| Crystal | Symmetry | System | Method | Remark | Result |
|---|---|---|---|---|---|
| free-standing α-Al2O3(0001) thin film (corundum, R-3c, 7 cation layers) | - | clean 2×2 slab cell, 1 La replacing Al per 78 Å² cell, dopants in the surface cation layer, indices w.r.t. the 4.8 × 4.8 × 13.0 Å cell | PBEsol on r2SCAN+rVV10 geometries | not checked against measurements | solution energy (taking up hexagonal La2O3 and giving off corundum) -0.243 eV per La; ΔE_vac(doped) − ΔE_vac(undoped) with ΔE_vac taken as dopant-side face minus far face -1.35 eV |
| ordered Hf0.5Zr0.5O2 | Pc | defect pair of a substitutional Y impurity at the Hf site and a substitutional Ga impurity at the Hf site (Y_Hf–Ga_Hf), polar orthorhombic phase, Hf and Zr in alternate (001) planes, charge -1, spin 1/2, about C1 symmetry, nucleus: O with 2 Hf at 2.05 to 2.14 Å and 1 Zr at 2.16 Å, 4.98 Å from the atom with the most spin | HSE06 | a lower, rearranged state exists | spin-up minus spin-down p occupation in the atom's PAW sphere 0.016 electrons |
| unpassivated clean GaAs(110) surface | - | reaction AsH2C(CH3)3(g) → AsHC(CH3)3* + H* (dissociative adsorption; AsHC(CH3)3 goes to the Ga atom and H to the As atom) at two top atoms that face each other across a trough (bare Ga and bare As), A = 1.35 nm² per surface cell | r2SCAN+rVV10 | - | length of the newly formed As-Ga bond in the product 2.46 Å; length of the newly formed H-As bond in the product 1.51 Å |
| amorphous form of Ga2O3 | - | H atom (neighbours Ga at 1.57 Å (which has 4 O); nearest O at 2.50 and 2.64 Å) at interstitial H (charge -1; as H on metal; nearest metals Ga at 1.6 Å, Ga at 2.5 Å, Ga at 3.0 Å, Ga at 3.2 Å and Ga at 3.3 Å) | LAK on r2SCAN geometries | such values missed their lab check, which had only other elements; a learned potential made the glass; usually not the lowest form at this charge; includes a lasting rearrangement of the glass | C_Q(²H) 0.076 MHz; electric field gradient asymmetry parameter 0.02 |
| the aqueous cleavage of the Sn-O bond of Sn(OH)2F-OSn(OH)3 (a cluster model of SnO2) by H2O2 (keeping its O-O bond) | - | 3 further explicit waters, etchant at 1 mol/L, a path on which the metal first binds the new group | ωB97M-V/SMD//B3LYP-D4 | this method missed its lab check; includes the metal's uptake of water; the metal may hold too few waters; forms with a further bridge, which can be much lower, were left out | reactant complex (RC) electronic energy relative to infinitely separated reactants -174.4 kJ/mol; electronic energy of transition state 1 (tin–oxygen bond formation) referenced to the infinitely separated reactants -158.0 kJ/mol; ΔE_elec(separated reactants → IM1, bond unbroken, new metal-bound group other than H2O) -177.6 kJ/mol; ΔE(TS2, H transfer) relative to separated reactants -146.2 kJ/mol; electronic energy, with respect to the isolated reactants, of the second intermediate with the bond unbroken and a new group other than H2O bound to the metal centre -179.4 kJ/mol; electronic energy change from the separated reactants to the third transition state, in which the Sn–O bond is cleaved and H is transferred -129.2 kJ/mol |
| aqueous-phase [V(C2H5O7P2)(OH)(H2O)3]− | - | octahedral, triplet, ligand bound by 2 phosphoryl O, protonated at alcohol O and phosphoryl O; ligand, in any protonation state: 1-hydroxyethane-1,1-diphosphonate | ωB97M-V/SMD//B3LYP-D4 with no outer waters | - | lowest vanadium–phosphoryl O Wiberg bond order 0.34; largest V–O(phosphoryl) Wiberg bond index of the ligand 0.55; WBI(V–OH) 0.79; smallest V–O(water) Wiberg bond index (WBI) 0.26; WBI_max(V–OH₂) 0.31 |
| polar Pca2₁ Hf0.5Zr0.5O2 with anion-site C at 3.12% and charge-compensating O vacancies at 3.12% of the O sites | - | zero stress, single Hf16Zr16C2O60 SQS, homogeneous polarization switching via the tetragonal phase | HSE06 on r2SCAN+rVV10 geometries | not checked against measurements; the reversed state isn't stable | barrier toward the tetragonal phase 25.8 meV per formula unit |
| aqueous Ti–N bond cleavage by H2O2 (O–O bond intact) in the Ti(OH)3-NHTi(OH)3 cluster model of an oxidized titanium nitride surface | - | with 3 extra explicit water molecules and 1 M etchant, route where the new group first attaches to the metal | LC-ωPBE-D3(BJ)/SMD//B3LYP-D4 | this method missed its lab check; includes the metal's uptake of water; the metal may hold too few waters; forms with a further bridge, which can be much lower, were left out | relative Gibbs free energy of transition state 4 at 25 °C (Ti–N bond cleavage and H transfer, separated reactants = 0) -20.9 kJ/mol; free energy of the product complex with respect to the isolated reactants at 25 °C -109.6 kJ/mol |
| cuprite cuprous oxide | - | defect pair of a substitutional N impurity at the O site and a substitutional Cl impurity at the O site (N_O–Cl_O), charge 0, Cs symmetry, local vibrational mode: the highest of 2 found about its light atoms | r2SCAN | its lab check passed, but had no case like this; the structure may be metastable in r2SCAN | harmonic wavenumber ν̃ 711 1/cm |
| amorphous In-Zn mixed oxide with a molar In-to-Zn ratio of 1:1 | - | O atom (bonded to 4 In; 2.86 Å from the defect) at an O vacancy holding two H (charge 0; as two H on metals; the missing O was bonded to 3 In and 1 Zn; nearest metals Zn at 1.9 Å, In at 2.1 Å, In at 2.2 Å, In at 2.8 Å and In at 3.0 Å) | HSE06 on r2SCAN geometries | such values missed their lab check; a learned potential made the glass | ¹⁷O QCC (C_Q) -1.48 MHz |
| ordered Ga0.75Al0.25P | P-43m | substitutional Ir impurity at the Al site (Ir_Al), alloy with ordered site occupancies | DD-RSH-CAM | a lower state may be missing; a charge may not be stable | PL FWHM (300 K, electron capture, initial charge +1) 0.27 eV |
| amorphous Ta3N5 | - | reaction Ta-N + CH3OH → Ta-OCH3 + H-N of one molecule with one Ta-N bond, at one 1.98 Å bond picked for a low transition state, with the attacked Ta bonded to 5 N, and the leaving N to 3 Ta at angles of 95° and 159° to the bond, with the molecule beside it, before it reacts | r2SCAN+rVV10 | a learned potential made the glass; other bonds change too | Bader effective charge of the Ta being attacked 2.48 e; atoms-in-molecules (AIM) net charge of the leaving nitrogen -1.55 e; AIM charge on the oxygen atom from the reactant molecule -1.23 e; Bader charge of the transferred hydrogen 0.63 e |
| CuAl2 (copper dialuminide) | I4/mcm | randomly distributed P_Al substitutional defects, 6.2 defects per 100 lattice sites, i.e. 9% of the Al sublattice, static lattice, directionally averaged | PBEsol + Kubo-Greenwood | - | residual resistivity ρ_0 25.4 μΩ cm; residual electrical resistivity normalized by defect concentration 4.1 μΩ cm per % of sites |
| W | Pm-3n | Ag migration by the vacancy mechanism, on W's site, paired with a vacancy of W | optB86b-vdW on r2SCAN geometries | not checked against measurements | migration barrier in all three dimensions 2.98 eV; energy of the highest solute–vacancy exchange transition state above the lowest-energy solute–vacancy pair 1.76 eV; vacancy–solute binding energy, positive for attraction 0.37 eV |
| interstitially incorporated F close to where the SiO2 film meets the Si(001) substrate in model 2 | - | 1.3 Å into the Si from interface 1, bonded to 2 Si when charged +1 and to 1 Si when charged -1, Fermi level set to the Si valence-band maximum, relative to F2 molecules | HISS | one site in one model; not checked against measurements | formation energy of the defect with charge q = +1 -4.37 eV |
| m-zirconia | - | substitutional Ga impurity at the Zr site (Ga_Zr), charge +2, spin 3/2, about C1 symmetry, nucleus: O with 1 Ga at 2.17 Å and 2 Zr at 2.29 to 2.36 Å, with the most spin | r2SCAN on HSE06 geometries | a lower, rearranged state exists | C_Q(¹⁷O) -12.5 MHz; site spin magnetisation (Voronoi-cell integration) 0.865 electrons |